Calculated properties

With PBE+D3(BJ), we obtain for Mo1 Se4 W1 (P21/m) (uniaxial [100] strain of +2.4%, laterally clamped) an E_strained − E_unstrained of 6.960 meV/atom and a uniaxial stress (tension positive) of 4.566 GPa.
With non-SCC DFTB (tight binding), we obtain for w-boron nitride (P63mc) (biaxial ε_∥ = -0.8%, (10-10) plane) an E_strained − E_unstrained of 1.896 meV/atom and an average of the two in-plane principal stresses (tension taken as positive) of -6.096 GPa.
With SevenNet-l3i5+D3(BJ) (machine-learned potential), we obtain for In6 S1 Se4 Te1 (Cm) (biaxial ε_∥ = -2.4%, (001) plane) an E_strained − E_unstrained of 5.076 meV/atom and an average of the two in-plane principal stresses (tension taken as positive) of -1.243 GPa.
Calculations on rock-salt AgBr (Fm-3m) (+1% biaxial strain in the (111) plane) with PET-MAD-S 1.6+D3(BJ) (machine-learned potential) yield an E_strained − E_unstrained of 0.445 meV/atom and an average of the two in-plane principal stresses (tension taken as positive) of 0.247 GPa.
With SevenNet-l3i5 (machine-learned potential), we obtain for Cl4 Mn1 Na2 (Pbam) (-3% strain applied along the [001] axis) an E_strained − E_unstrained of 2.510 meV/atom and a uniaxial stress (tension positive) of -1.185 GPa.
With LAK, we obtain for As2 Au1 Co1 (P-3m1) (biaxial ε_∥ = +3%, (10-10) plane) (remark: doubtful: the cell's symmetry or starting geometry may have kept it from a lower structure) an E_strained − E_unstrained of 0.564 meV/atom.
Calculations on NbTi3Si4 (Pmmm) (+1.2% biaxial strain in the (001) plane) with PET-OMat-S (machine-learned potential) yield an E_strained − E_unstrained of 2.423 meV/atom and an average of the two in-plane principal stresses (tension taken as positive) of 2.097 GPa.
Calculations on Co5 Y1 (P6/mmm) (biaxial ε_∥ = +2.25%, (0001) plane) with PET-OMat-S (machine-learned potential) yield an E_strained − E_unstrained of 8.264 meV/atom and an average of the two in-plane principal stresses (tension taken as positive) of 4.066 GPa.
With PBE+D3(BJ), we obtain for Ga1 In1 Se1 Te1 (R3m) (biaxial ε_∥ = -2%, (0001) plane) an E_strained − E_unstrained of 5.655 meV/atom and an average of the two in-plane principal stresses (tension taken as positive) of -1.532 GPa.
Calculations on HfTi3N4 (P4/mmm) (-1.5% biaxial strain in the (100) plane) with MACE-MPA-0 (machine-learned potential) yield an E_strained − E_unstrained of 6.880 meV/atom and an average of the two in-plane principal stresses (tension taken as positive) of -7.311 GPa.
Calculations on aluminum phosphate (AlPO4) (I-4) (biaxial ε_∥ = -2.25%, (001) plane) with LDA yield an E_strained − E_unstrained of 1.282 meV/atom and an average of the two in-plane principal stresses (tension taken as positive) of -0.640 GPa.
With PBE, we obtain for Bi1 Ga2 In1 O6 (R3) (+3.6% shear, axes [1-100] and [0001]) an E_strained − E_unstrained of 2.617 meV/atom and a τ_shear of 1.819 GPa.